Hf0.5Zr0.5O2 (polar orthorhombic Pca2₁) doped with Gd on 6.25% of the cation sublattice and charge-balanced by vacancies on 1.56% of O sites, biaxially strained (-1%) (111) film, single Hf15Zr15Gd2O63 SQS, coherent polarization reversal through the tetragonal structure
functional: r2SCAN
remark: not checked against measurements; the tetragonal structure is distorted
switching barrier: 50.8 meV per formula unit
energy of the reversed state relative to the start, with the dopants left in place: 24.6 meV per formula unit
spontaneous polarization (half the charge switched along c): 48.8 μC/cm²

clean m-HfO2(-111), F atom (in C5HF6O2; bonded to C, and to Hf of the surface) of reacted hexafluoroacetylacetone (enol) (split into C5HF6O2 (on Hf) and H (on O)), at a coverage of 0.76/nm²
functional: PBEsol ΔSCF on r2SCAN+rVV10 geometries
remark: not checked against measurements; other products may be lower
core-level F 1s binding-energy shift (relative to F bonded to C in gaseous Hhfac, 1.34 Å from its heavy neighbour): -0.84 eV

free pair of neutral calcium and strontium atoms, b = 0 trajectory on the lowest electronic state found, as a function of relative translational energy
functional: scalar-relativistic MP2
remark: not checked against measurements
distance of closest approach (at 1 eV): 3.128 Å
distance of closest approach (at 3 eV): 2.571 Å
distance of closest approach (at 10 eV): 1.849 Å
distance of closest approach (at 30 eV): 1.456 Å
distance of closest approach (at 100 eV): 1.097 Å
distance of closest approach (at 300 eV): 0.819 Å

CCCHCO* → CHCC* + CO* on Ru(10-11)
functional: optB88-vdW//rev-vdW-DF2
remark: not checked against measurements
reaction energy (each species adsorbed separately): -0.70 eV

gaseous IrCl(OH), name: chloro(hydroxo)iridium
functional: r2SCAN-D4//ωB97X-D3(BJ)
remark: not checked against measurements; not a one-electron transition, so may not be a spectrum's first strong band
vertical ionization energy: 9.43 eV

GaN, F_N–O_N complex, most favourable atomic arrangement for each defect charge
functional: HSE06
remark: the pair may not be bound; not checked against measurements
change in formation energy at a hydrostatic volume change of -1.5% (charge +3, Fermi level at the valence band top): 165 meV
change in formation energy at a hydrostatic volume change of +1.5% (charge +3, Fermi level at the valence band top): -165 meV
change in formation energy at -2% biaxial strain in the (001) plane (charge +3, Fermi level at the valence band top): 530 meV
change in formation energy at +2% biaxial strain in the (001) plane (charge +3, Fermi level at the valence band top): -150 meV
change in formation energy at -1% strain under uniaxial stress along [100] in the most favourable orientation (charge +3, Fermi level at the valence band top): 198 meV
change in formation energy at +1% strain under uniaxial stress along [100] in the most favourable orientation (charge +3, Fermi level at the valence band top): 11 meV

NiSi (Pnma), In in solid solution, rich conditions defined by equilibrium with the elemental solids or by vacancy formation energies falling to zero, other intermetallic or compound phases disregarded
functional: RPBE on r2SCAN geometries
remark: not checked against measurements
equilibrium activation energy of diffusion as an interstitial, from its most stable site (Ni-rich): 4.95 eV
equilibrium activation energy of diffusion as an interstitial, from its most stable site (Si-rich): 4.02 eV

gaseous VO(OiPr)2, name: diisopropoxooxovanadium
functional: ωB97M-V//ωB97X-D3(BJ)
change in the cation's energy on relaxing from the neutral's geometry: -0.40 eV
change in the anion's energy on relaxing from the neutral's geometry: -0.40 eV

(332)/[1-10] STGB in C11b WSi2
functional: r2SCAN
remark: not checked against measurements
grain boundary energy: 1.942 J/m²
excess volume per area: 0.28 Å

Sc5Ge3 (P6_3/mcm), structure optimized with r2SCAN
functional: r2SCAN+SOC
product ρλ of resistivity and mean free path (constant mean free path, along a): 39.6 ×10⁻¹⁶ Ω m²
product ρλ of resistivity and mean free path (constant mean free path, along c): 29.2 ×10⁻¹⁶ Ω m²
product ρλ of resistivity and mean free path (constant mean free path, from the conductivity's mean over directions): 35.4 ×10⁻¹⁶ Ω m²

elementary step SiH3F* + * → SiH2F* + H* on Rh(111)
functional: harmonic transition-state theory on r2SCAN+rVV10//rev-vdW-DF2
remark: the same calculation in rev-vdW-DF2 missed its lab check on barriers; it probably has a faster way to split; no saddle was found on the path; the slab's lower magnetic state isn't used; a reactant or product has no intact minimum; further bonds break past the saddle
log10 of the backward rate constant in s⁻¹ (300 °C, per site at unit coverages): -0.8

interstitial O in amorphous In-Ga oxide (In:Ga = 2:1), at a site where it rests at charge 0 as a peroxide ion, with O bonded to In at 2.15 Å, In at 2.15 Å, and O bonded to Ga at 1.93 Å, In at 2.30 Å
functional: DD-PBE0
remark: a learned potential made the glass; not checked against measurements, and a related check on crystals missed; a single hole may be bound too weakly; one site in one model
transition level below conduction band (0/-1): 0.29 eV
transition level below conduction band (-1/-2): 1.42 eV
transition level above valence band (0/-1): 3.02 eV
transition level above valence band (-1/-2): 1.90 eV

antipolar o-ZrO2 (Pbca) with Ce substituted at 25% of the cation sites, σ = 0, single SQS configuration, Zr24Ce8O64
functional: r2SCAN
shortest edge of the pseudocubic cell: 5.169 Å
middle edge of the pseudocubic cell: 5.202 Å
longest edge of the pseudocubic cell: 5.336 Å

free pair of neutral potassium and lanthanum atoms, lowest-energy state found, with respect to the isolated atoms
functional: scalar-relativistic MP2
remark: not checked against measurements
interaction energy (1.6 Å apart): 23.24 eV
interaction energy (1.8 Å apart): 12.42 eV
interaction energy (2 Å apart): 6.409 eV
interaction energy (2.2 Å apart): 3.245 eV
interaction energy (2.4 Å apart): 1.785 eV
interaction energy (2.6 Å apart): 1.015 eV

CH3CH2CHC adsorbed on the Co/Si termination of CoSi(100)
functional: r2SCAN+rVV10//rev-vdW-DF2
remark: the same calculation in rev-vdW-DF2 missed its lab check; the slab's lower magnetic state isn't used
formation energy (against CH4(g) and H2(g)): 3.73 eV

MoN (Pnma), Ti_i migration, lattice constants b < c < a
functional: r2SCAN
Bader charge of Ti (in the lowest state): 1.33 e
magnetic moment of Ti (in the lowest state): 0.0 μB
relaxation volume (in the lowest state): 18.7 Å³
shortest Ti-N distance (in the lowest state): 1.89 Å
shortest Ti-Mo distance (in the lowest state): 2.30 Å